Simulation summary

[r²SCAN+rVV10] Rb4FeS4 [P42/nmc]: effective hole mass parallel to the ab plane = 2.2 m_e, hole effective mass along the c axis = 4.5 m_e